monoclinic Cd$_6$Zn$_2$S$_3$Se$_5$ (Cm, no. 8) | LDA | electron effective mass: 0.09 m_e
hexagonal Ca$_3$S$_2$Se (P$\bar{6}$m2, no. 187) | r2SCAN+rVV10 | electron effective mass: 0.60 m_e